First-principles data

formula	space group	case	method	result
Mg2SiO4	Fddd	In substituting for Si, 1 in 4	AM05	total spin moment ms of the cell 0.999 μB; maximum local spin moment 0.112 μB
NH4At	P-43m, cubic	(110) surface plane, 6.2 Å thick	r2SCAN+D3(BJ)	calculated Eg (direct) 3.066 eV